DFT results

| Crystal | Space group | Case | Theory | Remark | Result |
|---|---|---|---|---|---|
| Sr2SeH2 | No. 139 | - | MACE-MPA-0 (machine-learned potential) | without LO-TO splitting | highest optical phonon frequency at Γ 895 cm-1 |
| Nb5W | No. 65 | - | HSEsol | - | theoretical band gap E_g 0.00 eV |
| YTlSnI6 | No. 149 | - | PET-OMat-S (machine-learned potential) | - | lowest zone-center optical phonon frequency (negative if imaginary) 15.69 cm-1 |
| YGaO2S | No. 99 | - | TM | - | formation energy -2.43 eV per atom |
| RbF2 | No. 139 | +1% strain applied along the [100] axis | PBEsol | - | theoretical band gap E_g 0.00 eV |
| ordered Sc0.25In0.75N | No. 215 | - | MACE-MPA-0 (machine-learned potential) | - | average volume per atom 15.8 Å^3/atom |
| TiPtAuAg | No. 119 | - | EAM (force field) | - | bulk modulus 147 GPa |
| MgAl2Se4 | No. 121 | +3% biaxial strain in (001), no Poisson relaxation | TM | - | strain energy E_s 14.46 meV atom⁻¹; direction-averaged in-plane stress σ_ip (positive for tension) 2.952 GPa |